Calculations on trigonal Al2PSb (P3m1, trigonal) (-4.5% biaxial strain in the (0001) plane) with PET-OMat-S (machine-learned potential) yield an average volume per atom of 23.6 Å3/atom. With PET-OMAD-S (machine-learned potential), we obtain for trigonal InB2N3 (P3m1, trigonal) an elastic constant C44 of 108.5 GPa, a Poisson's ratio from the Hill-averaged bulk and shear moduli of 0.282, a longitudinal wave velocity of the polycrystalline aggregate of 8.135 km/s, a transverse sound velocity vt of the polycrystalline aggregate of 4.480 km/s and an elastic-constant Debye temperature TD of 722.8 K. With WC, we obtain for cubic Al4AsP3 (P-43m, cubic) (remark: doubtful: it includes the strain energy of another functional's geometry) an enthalpy of mixing ΔH_mix from the F-43m end members AlAs and AlP of 5.165 meV per atom. With DFT-PBEsol, we obtain for Ru5Rh (R32) a ρph(300 K) in the ab plane of 10.01 uOhm cm, a phonon contribution to the c-axis resistivity at room temperature of 7.220 uOhm cm, an electron-phonon coupling strength λ of 0.426 and an average distance an electron travels between collisions at room temperature of 7.639 nm.